At the r²SCAN+rVV10 level, Ba2P7Br (space group P21/m, monoclinic) shows a lattice thermal conductivity along the least conductive direction at 300 K (BTE, r2SCAN) of 1.10 W/m·K, a relative coherence contribution to the lattice thermal conductivity at 300 K (dispersion-corrected r2SCAN) of 8 %, a mean relative phonon linewidth at 300 K (dispersion-corrected r2SCAN) of 1.8 %, a max/min LTC anisotropy at 300 K (DFT-r2SCAN + BTE) of 1.19, a r2SCAN BTE mean free path Λ_50 at 50% thermal conductivity accumulation at 300 K of 17.8 nm and an isotopically pure average lattice thermal conductivity at 300 K (r2SCAN, BTE) of 1.18 W/m·K.